Calculated properties

MnAg2AuS4 (I-42m) (-0.5% biaxial strain in the (001) plane) was studied in DFT-LDA, where its calculated E_gap equals 0.00 eV. tetragonal AuCaAs (I4₁md) was studied in r2SCAN meta-GGA, where its calculated E_gap equals 0.00 eV. Within HSE06 hybrid DFT, tetragonal Ni₂ZrB₂ (I4/mmm) is found to have a calculated E_gap of 0.00 eV. tetragonal SnAu₂ (I4/mcm) was studied in HSEsol, where its calculated E_gap equals 0.00 eV. triclinic Ga₂Sb₂TeS₃Se₂ (P1) (fixed Ga₂Al₂TeS₃Se₂ cell) was studied in r2SCAN meta-GGA, where its calculated E_gap equals 0.43 eV. Sc2Ru3Ni (R-3m) was studied in M06-SX, where its calculated E_gap equals 0.00 eV. cubic BiCu₄Pd (F4̄3m) (fixed PdCu₄Sb cell) was studied in HSE06 hybrid DFT, where its calculated E_gap equals 0.00 eV. chalcopyrite silver gallium telluride (uniaxial [110] strain of -2.25%) was studied in DD-RSH-CAM, where its calculated E_gap equals 1.38 eV. In experiments on unstrained AgGaTe2 (chalcopyrite, I-42d), the band gap is 1.32 eV (298 K, direct). InGaAl4P2As4 (Cm) (+3% biaxial strain in the (100) plane) was studied in LC-ωPBE, where its calculated E_gap equals 6.24 eV. orthorhombic Al₃CuNiRh (Amm2) was studied in DFT (PBEsol), where its calculated E_gap equals 0.00 eV. Within HSE06 hybrid DFT, tetragonal SnCd₃S₄ (I4̄2m) (fixed Cd₃SnSe₄ cell) is found to have a calculated E_gap of 1.90 eV. Within HSE06 hybrid DFT, Heusler MnCo₂Sb (under 6 GPa pressure) is found to have a calculated E_gap of 0.00 eV. Within DFT (PBEsol), tetragonal Al (aluminum) (I4/mmm) is found to have a calculated E_gap of 0.00 eV. As measured, Al (phase not stated) has a band gap of 0 eV (a metal, no gap). Within HLE17, tetragonal Ac₂NOBr (I4̄m2) is found to have a calculated E_gap of 1.92 eV. monoclinic InBiNa₂Se₄ (P2/m) was studied in HSE06 hybrid DFT, where its calculated E_gap equals 1.27 eV. orthorhombic CdCaBaAs₂ (Cmc2₁) (fixed BaCaCdSb₂ cell) was studied in DFT (PBEsol), where its calculated E_gap equals 0.32 eV. Within r2SCAN meta-GGA, orthorhombic Ga₄InP₅ (Imm2) is found to have a calculated E_gap of 1.77 eV. rhombohedral Al₄CdP₄Te (R3m) was studied in HSE12, where its calculated E_gap equals 1.09 eV. tetragonal InCa₂O₃F (P4/nmm) was studied in HISS, where its calculated E_gap equals 4.47 eV. orthorhombic AlIn₂ScN₄ (Cmmm) was studied in HSE06 hybrid DFT, where its calculated E_gap equals 2.14 eV. Li4Cl3Br (Pm-3m) (-1.2% biaxial strain in the (001) plane) was studied in TASK, where its calculated E_gap equals 8.99 eV. Within GLLB-SC, monoclinic Y₂Ge₂O₇ (yttrium pyrogermanate) (C2/m) is found to have a calculated E_gap of 7.37 eV. tetragonal ZnCuAgGeTe₄ (I4̄) ((001) in-plane biaxial strain of -1.5%) was studied in DFT (PBEsol), where its calculated E_gap equals 0.00 eV. Within r2SCAN+SOC, monoclinic Ga₃BNP₃ (Cm) (fixed Ga₃BNAs₃ cell) is found to have a calculated E_gap of 0.00 eV.